| Compound | Symmetry | System | Theory | Result |
|---|---|---|---|---|
| Ga₆InP₅As₂ | R3m, No. 160 | - | r²SCAN | a 3.937 Å; unit-cell edge length c 67.88 Å |
| intermetallic Fe₃Co₂Ni₂ | R3m, No. 160 | - | PBEsol | a 2.463 Å; unit-cell edge length c 42.83 Å |
| intermetallic Co₂NiGa₃ | P3̄m1, No. 164 | - | PBEsol | a 4.037 Å; unit-cell edge length c 9.882 Å; ρ 9.183 g/cm^3; nearest-neighbor distance averaged over all atoms 2.461 Å; closest atom–atom distance 2.452 Å |
| lutetium bismuth oxide LuBiO₃ | Pnma, No. 62 | point defect Sb_Bi, 12.5% Sb-doped | HSE06 | a 6.156 Å; length of lattice vector b 8.276 Å; unit-cell edge length c 5.666 Å; ⟨d_NN⟩ (dopant site, 3-fold coordination) 2.015 Å; relative change in volume per atom -0.213 % |
| intermetallic TiMo₆ | C2/m, No. 12 | - | r²SCAN | a 7.716 Å; length of lattice vector b 4.454 Å; unit-cell edge length c 6.879 Å; ρ 9.443 g/cm^3; nearest-neighbor distance averaged over all atoms 2.694 Å; average distance between Ti and its 8 nearest neighbours 2.745 Å |
| intermetallic TaVRh₆ | P4/mmm, No. 123 | point defect Hf_Ta, sublattice concentration 1/4 | r²SCAN | a 5.420 Å; unit-cell edge length c 3.817 Å; ⟨d_NN⟩ (dopant site, 12-fold coordination) 2.755 Å; relative change in volume per atom 0.498 % |
| β-bismuth orthoniobate | - | point defect Si_O (site 6 of 8), sublattice concentration 1/16 | HSE06 | a 5.744 Å; length of lattice vector b 8.158 Å; unit-cell edge length c 7.810 Å; ⟨d_NN⟩ (dopant site, 2-fold coordination) 2.170 Å; relative change in volume per atom 8.465 % |
| IrCoGe4 | P4/mmm | Pt substituting for Ir, 1 in 4 | r²SCAN | a 4.030 Å; unit-cell edge length c 5.920 Å; ⟨d_NN⟩ (dopant site, 8-fold coordination) 2.595 Å; relative change in volume per atom 0.576 % |